Within r2SCAN, Ag1 In1 Pt1 Zr1 (F-43m) is found to have a formation enthalpy of -0.6 eV/atom.
Ca3 Ni1 Sn3 (C2/m) was studied in r2SCAN, where its formation enthalpy equals -0.6 eV/atom.
Within r2SCAN+rVV10, C11H14N2O4 (P21) is found to have a formation enthalpy of -0.2 eV/atom.
Within r2SCAN+rVV10, Br5 K2 Pd1 (I4mm) is found to have a formation enthalpy of -1.1 eV/atom.
Within r2SCAN, Ba2 Cs2 O6 Pu1 (C2/m) is found to have a formation enthalpy of -2.6 eV/atom.
Within r2SCAN+U+rVV10, Hg1 I6 Ni2 (P-31m) is found to have a formation enthalpy of -0.3 eV/atom.
Within r2SCAN+rVV10, Sb3 Sr1 (C2/m) is found to have a formation enthalpy of -0.6 eV/atom.
ZrCo3Ge2 (C2/m) was studied in r2SCAN, where its formation enthalpy equals -0.3 eV/atom.
Mg(IO3)2·4H2O (P2_1/c) was studied in r2SCAN+rVV10, where its formation enthalpy equals -1.1 eV/atom.
Within r2SCAN+rVV10, C12H8N4S (C2/c) is found to have a formation enthalpy of 0.1 eV/atom.
Within r2SCAN, Au2 Ba2 Sn3 (Cmcm) is found to have a formation enthalpy of -0.6 eV/atom.
Within r2SCAN, Ag2 Nb3 Se6 Te1 (Amm2) is found to have a formation enthalpy of -0.7 eV/atom.